First-principles data

Compound, System, Method, Spin population summed over all C atoms [electrons], Spin population summed over all Si atoms [electrons]
4H-SiC, "silicon–carbon divacancy (V_Si–V_C), 4H polytype, C(h) and Si(k) sites, q = -3, S = 1/2, symmetry ~Cs", PBEsol on HSE06 geometries, 0.30, 0.70